First-principles data

Crystal & Space group & Case & Theory & Result \\
\hline
ZnCo$_{4}$Hf$_{5}$ & P4/mmm & - & PBEsol & E$_{form}$ -0.34 eV/atom \\
Ni$_{3}$Pt$_{2}$Fe$_{2}$(001) slab & I4/mmm & 12.4 Å film & BLYP+SOC & workfunction 4.61 eV \\
Ta$_{5}$HfC$_{6}$ & C2/m & neutral C interstitial, 36-atom cell & r²SCAN & mean density of states in a window of roughly ±0.4 eV centred on E$_{F}$ 0.260 states/eV per atom \\
TaRe3S4Te4 & R3m & - & LDA & mean density of states in a window of roughly ±0.4 eV centred on E$_{F}$ 0.420 states/eV per atom \\
Sr2Pd4P3Sb & P-4m2 & Cd substituting for Sb, 1 in 4 & PBEsol & ΔE$_{sub}$ 0.47 eV \\
NiCr$_{4}$ & Fmmm & - & PBEsol & cell volume per atom 11.0 A^3/atom \\
SnMgGeO$_{3}$ & Cm & - & SCAN & photon energy at which the absorption coefficient reaches 10 μm⁻¹ 2.697 eV; R at 589 nm 18.64 %; optical constant n at 589 nm 2.520; optical constant k at λ = 589 nm 0.000; optical constant n at 193 nm 1.718; optical constant k at λ = 193 nm 1.097 \\
ordered PtSSe$_{0.5}$Te$_{0.5}$ & P2/m & neutral Pt-on-Te antisite defect, 24-atom cell & rVV10 & mean density of states in a window of roughly ±0.4 eV centred on E$_{F}$ 0.218 states/eV per atom \\